First-principles data

According to DFT-r2SCAN, F replacing O (F_O) in C-type Y2O3 (spin state with total moment 0 μB for defect charge +1 and 1 μB for defect charge 0) has a total mass-weighted distortion ΔQ (+1/0) of 2.89 amu^½ Å and a largest atomic displacement between the +1 and 0 charge states of 0.17 angstrom.
At the HISS level, substitutional Ag (Ag_C) in cubic diamond (C) (spin state with total moment 1 μB for defect charge +2 and 2 μB for defect charge +1) (remark: the spin is unsure) shows a total mass-weighted distortion ΔQ (+2/+1) of 1.30 amu^½ Å and a largest atomic displacement between the +2 and +1 charge states of 0.11 angstrom.
At the HISS level, vanadium (V, which isn't a vacancy) on Ti's site in anatase TiO2 (I41/amd) (net spin 0 μB at charge +1 and 1 μB at charge 0) shows a total mass-weighted distortion ΔQ (+1/0) of 2.01 amu^½ Å and a largest atomic displacement between the +1 and 0 charge states of 0.16 angstrom.
At the HISS level, vanadium replacing Ga in monoclinic Ga2O3 (at the Ga site with 6 O neighbors (average distance 2.00 Å), spin moment 0 μB in the +2 charge state and 1 μB in the +1 charge state, with the +2 charge state in a metastable structure) shows a total mass-weighted distortion ΔQ (+2/+1) of 3.23 amu^½ Å and a largest atomic displacement between the +2 and +1 charge states of 0.18 angstrom.
At the DFT-r2SCAN level, a Cd–Ca defect pair (Cd_Ga–Ca_Ga) in alpha-GaN (spin state with total moment 1 μB for defect charge -1 and 0 μB for defect charge -2, metastable form of the defect at charge -2) (remark: the pair isn't bound at some charges) shows a total mass-weighted distortion ΔQ (-1/-2) of 1.69 amu^½ Å and a largest atomic displacement between the -1 and -2 charge states of 0.17 angstrom.
According to DFT-HSE06, Mn replacing Mg (Mn_Mg) in periclase (MgO) (spin state with total moment 4 μB for defect charge +1 and 5 μB for defect charge 0) has a total mass-weighted distortion ΔQ (+1/0) of 1.64 amu^½ Å and a largest atomic displacement between the +1 and 0 charge states of 0.18 angstrom.
According to DD-r2SCAN, Ag replacing Si (Ag_Si) in alpha-quartz SiO2 (P3_221, no. 154) (spin state with total moment 1 μB for defect charge -2 and 0 μB for defect charge -3, metastable form of the defect at charge -3) (remark: an unsure charge correction) has a total mass-weighted distortion ΔQ (-2/-3) of 7.90 amu^½ Å and a largest atomic displacement between the -2 and -3 charge states of 0.78 angstrom.
At the DD-r2SCAN level, C replacing N (C_N) in sinoite (Si2N2O) (spin state with total moment 1 μB for defect charge 0 and 0 μB for defect charge -1) shows a total mass-weighted distortion ΔQ (0/-1) of 1.15 amu^½ Å and a largest atomic displacement between the 0 and -1 charge states of 0.11 angstrom.
At the DFT-r2SCAN level, P on N's site in wurtzite AlN (P63mc) (net spin 1 μB at charge +3 and 0 μB at charge +2) (remark: the same atoms are lower as another defect; one charge would lose its carrier to a band) shows a total mass-weighted distortion ΔQ (+3/+2) of 1.30 amu^½ Å and a largest atomic displacement between the +3 and +2 charge states of 0.13 angstrom.
According to DFT-r2SCAN, a H–W defect pair (H_i–W_Hf) in monoclinic HfO2 (spin state with total moment 2 μB for defect charge -1 and 1 μB for defect charge -2, metastable form of the defect at charge -1) has a total mass-weighted distortion ΔQ (-1/-2) of 5.77 amu^½ Å and a largest atomic displacement between the -1 and -2 charge states of 0.53 angstrom.
According to HISS, a F–Mg defect pair (F_i–Mg_Si) in 4H-SiC (Si(k) site, total magnetization 2 μ_B (q = +1) and 1 μ_B (q = 0)) (remark: the spin is unsure) has a total mass-weighted distortion ΔQ (+1/0) of 2.17 amu^½ Å and a largest atomic displacement between the +1 and 0 charge states of 0.43 angstrom.
According to HISS, vanadium replacing Zn in zinc-blende ZnS (F-43m, no. 216) (spin state with total moment 2 μB for defect charge +1 and 3 μB for defect charge 0) has a total mass-weighted distortion ΔQ (+1/0) of 2.34 amu^½ Å and a largest atomic displacement between the +1 and 0 charge states of 0.23 angstrom.
According to DFT-HSE06, Sn replacing Zn (Sn_Zn) in zinc-blende ZnSe (spin state with total moment 0 μB for defect charge +2 and 1 μB for defect charge +1) has a total mass-weighted distortion ΔQ (+2/+1) of 2.99 amu^½ Å and a largest atomic displacement between the +2 and +1 charge states of 0.14 angstrom.
At the HISS level, Au replacing Zr (Au_Zr) in m-ZrO2 (spin state with total moment 0 μB for defect charge +1 and 1 μB for defect charge 0) (remark: one charge is never the lowest (negative U)) shows a total mass-weighted distortion ΔQ (+1/0) of 4.24 amu^½ Å and a largest atomic displacement between the +1 and 0 charge states of 0.72 angstrom.
At the DD-r2SCAN level, Ni replacing Zn (Ni_Zn) in cubic ZnTe (F-43m, no. 216) (spin state with total moment 2 μB for defect charge 0 and 1 μB for defect charge -1) shows a total mass-weighted distortion ΔQ (0/-1) of 2.83 amu^½ Å and a largest atomic displacement between the 0 and -1 charge states of 0.12 angstrom.
According to DFT-HSE06, oxygen vacancy (V_O) in the vicinity of the Al2O3/In0.5Ga0.5As(110) interface (4.2 Å into the amorphous Al2O3 from interface 2, the lower (110) face of In0.5Ga0.5As against Al2O3, at a site bonded to 3 Al) (remark: one site in one model; a metastable level; this method missed its lab check; includes rebonding) has a mass-weighted distortion ΔQ (+1/0) of 20.4 amu^½ Å.